At the DFT-r2SCAN level, a neutral missing Ti atom (VTi) in HfTiN in Pmn2_1, orthorhombic (24-site supercell) shows a density of states within about 0.4 eV of the Fermi level of 0.521 states/eV per atom.